Simulation summary

We ran PBEsol on the band of the W-C stretch of C bonded to O and W (mixed with the skeletal bend at C bonded to O and W; 2 modes per cell) at the reacting site after the step W(CO)6 → W(CO)5* + CO* on pristine Mo(110) (1.1 nm² supercell) (remark: the product may have lower forms) and found that its mean length of the stretching bonds is 2.025 Å. When the band of the Hf-Cl stretch of Cl bonded to Hf (mixed with the antisymmetric Hf-O stretch of OH bonded to two Hf; 2 modes per cell) at the reacting site before the step O-HfCl3* + H2O → O-HfCl2(OH)* + HCl (earlier: HfCl4 binds at O-H and loses Cl as HCl) on amorphous HfO2 surface model (OH coverage = 6.7 nm⁻²) (1.2 nm² supercell) is calculated with PBEsol (remark: one small patch, and a learned potential made the glass), the mean length of the stretching bonds is 2.345 Å. When the band of the Mo-N stretch of N bonded to two C and Mo (one mode per cell) at the reacting site after the step O-H* + Mo(NtBu)2(NMe2)2 → O-Mo(NtBu)2(NMe2)* + HNMe2 on hydroxylated α-cristobalite SiO2(101) (single silanols, 4.9 OH/nm²) (1.6 nm² supercell) is calculated with r2SCAN+rVV10 (remark: the product may have lower forms), the mean length of the stretching bonds is 1.937 Å, the Cartesian force constant between the bond's two atoms (along the bond) is 20.5 eV/Å² and the share of the named motion in the band is 22 %. We ran rev-vdW-DF2 on the band of the Co-C stretch of C bonded to Co, O and three Ru (one mode per cell) at the reacting site after the step CoCp(CO)2 → Co(C5H5)(CO)* + CO* on bare Ru(0001) (1.0 nm² cell) (remark: the product may have lower forms) and found that its mean length of the stretching bonds is 1.807 Å. We ran PBEsol on the band of the N-H stretch of hydrogen-bonded NH2 bonded to Si (the lower in wavenumber of 2 such; one mode per cell) at the reacting site before the step N-Hf(NH2)(NMe2)2* + NH3 → N-Hf(NH2)2(NMe2)* + HNMe2 (earlier: Hf(NMe2)4 binds at N-H and loses NMe2 as HNMe2, then NH3 replaces the grafted group's NMe2 with NH2, releasing HNMe2) on (0001) surface of β-Si3N4 bearing 6.0 NH2 and 6.0 NH per square nanometer (1.5 nm² supercell) and found that its mean length of the stretching bonds is 1.041 Å. When the band of the Si-Cl stretch of Cl bonded to Si (one mode per cell) at the reacting site before the step Cl* + H* → HCl(g) (at neighbouring atoms of two dimers in one row (Si-Cl and Si-H)) on otherwise clean Si0.25Ge0.75(001)-2×1 (2.5 nm² supercell) is calculated with r2SCAN+rVV10, the mean length of the stretching bonds is 2.092 Å and the Cartesian force constant between the bond's two atoms (along the bond) is 12.6 eV/Å². When the band of the C-H stretch of CH3 bonded to N (the lower in wavenumber of 2 such; 4 modes per cell) at the reacting site after the step SiMe2(NMe2)2 → SiMe2(NMe2)* + NMe2* on clean α-Al2O3(0001) surface (1.4 nm² supercell) is calculated with r2SCAN+rVV10 (remark: other bonds also changed, which the equation doesn't show; the product may have lower forms), the mean length of the stretching bonds is 1.107 Å and the Cartesian force constant between the bond's two atoms (along the bond) is 25.7 eV/Å². When the band of the antisymmetric Zn-O stretch of O bonded to Al and two Zn (mixed with the skeletal bend at Al bonded to two Cl and two O; one mode per cell) at the reacting site before the step O-H* + O-AlCl2* → (O)2AlCl* + HCl (earlier: AlCl3 monomer binds at O-H and loses Cl as HCl) on amorphous InGaZnO4 surface model (OH coverage = 6.9 nm⁻²) (1.2 nm² supercell) is calculated with rev-vdW-DF2 (remark: one small patch, and a learned potential made the glass; other bonds also changed, which the equation doesn't show), the mean length of the stretching bonds is 1.950 Å. We ran r2SCAN+rVV10 on the band of the antisymmetric Zr-O stretch of OH bonded to two Zr (2 modes per cell) at the reacting site after the step O-H* + MoO2Cl2 → O-MoO2Cl* + HCl on hydroxylated m-ZrO2(001) with 7.5 bridging OH/nm² (1.1 nm² supercell) (remark: the product may have lower forms) and found that its mean length of the stretching bonds is 2.109 Å and its Cartesian force constant between the bond's two atoms (along the bond) is 6.2 eV/Å². When the band of the antisymmetric Si-C stretch of CH3 bonded to Si (mixed with the rock of CH3 bonded to Si; one mode per cell) at the reacting site after the step Si-H* + SiMe3Cl → Si-SiMe3* + HCl on H–Si(100)(2×1) with one Si–H bond per dimer atom (1.2 nm² supercell) is calculated with PBEsol (remark: the product may have lower forms), the mean length of the stretching bonds is 1.878 Å. We ran PBEsol on the band of the symmetric Rh-C stretch of C bonded to O and three Rh (mixed with the skeletal bend at Rh bonded to C and 9 Rh; motion of the slab's own bonds; one mode per cell) at the reacting site after the step CoCp(CO)2 → Co(C5H5)(CO)* + CO* on pristine Rh(111) (1.0 nm² supercell) (remark: the product may have lower forms) and found that its mean length of the stretching bonds is 2.053 Å. When the band of the antisymmetric Zn-F stretch of F bonded to two Zn (mixed with the antisymmetric Zn-O stretch of O bonded to four Zn; antisymmetric Zn-F stretch of F bonded to three Zn; 9 modes per cell) on fluorinated wurtzite ZnO(10-10), with 11.9 F per nm² (1.3 nm² supercell) is calculated with r2SCAN+rVV10, the mean length of the stretching bonds is 1.935 Å, the Cartesian force constant between the bond's two atoms (along the bond) is 7.1 eV/Å² and the share of the named motion in the band is 60 %. When the band of the S-H stretch of SH bonded to Hf and Zn (2 modes per cell) at the reacting site after the step S-H* + HfCl4 → S-HfCl3* + HCl on mixed adlayer of H2S, SH and H on sphalerite-structure ZnS(110), formed by adsorbing one molecule per top-layer Zn and dissociating a third of the molecules (1.2 nm² supercell) is calculated with r2SCAN+rVV10 (remark: the product may have lower forms), the mean length of the stretching bonds is 1.342 Å and the Cartesian force constant between the bond's two atoms (along the bond) is 25.2 eV/Å². We ran r2SCAN+rVV10 on the band of the symmetric Hf-Cl stretch of Cl bonded to Hf (mixed with the antisymmetric In-O stretch of OH bonded to three In; one mode per cell) at the reacting site after the step O-H* + HfCl4 → O-HfCl3* + HCl on bixbyite In2O3(111) hydroxylated to 3.4 bridging OH groups per nm² (1.8 nm² supercell) (remark: the product may have lower forms) and found that its mean length of the stretching bonds is 2.402 Å and its Cartesian force constant between the bond's two atoms (along the bond) is 10.0 eV/Å². We ran rev-vdW-DF2 on the band of the Hf-N stretch of N bonded to two C and Hf (one mode per cell) at the reacting site after the step Hf(NEtMe)4 → Hf(NEtMe)3* + NEtMe* on clean p(2×2)-reconstructed Ge(100) surface with asymmetric dimers (1.3 nm² supercell) (remark: the product may have lower forms) and found that its mean length of the stretching bonds is 2.035 Å. When the band of the C-H stretch of CH3 bonded to N (the highest in wavenumber of 3 such; 2 modes per cell) at the reacting site before the step NMe2* + H* → HNMe2 (earlier: HNMe2 dissociates at a bond to H) on pristine Ir(111) (1.0 nm² supercell) is calculated with r2SCAN+rVV10, the mean length of the stretching bonds is 1.096 Å and the Cartesian force constant between the bond's two atoms (along the bond) is 28.9 eV/Å². We ran PBEsol on the band of the antisymmetric C-H stretch of CH3 bonded to N (2 modes per cell) at the reacting site after the step SiMe3(NMe2) → SiMe3* + NMe2* on pristine InAs(110) (1.6 nm² supercell) (remark: the product may have lower forms) and found that its mean length of the stretching bonds is 1.107 Å. We ran PBEsol on the band of the C-C stretch of CH bonded to two C and W (mixed with the bend of CH bonded to two C and W; the higher in wavenumber of 2 such; 2 modes per cell) at the reacting site after the step RuCp2 → Ru(C5H5)* + C5H5* on pristine W(110) (1.1 nm² supercell) (remark: the product may have lower forms) and found that its mean length of the stretching bonds is 1.479 Å.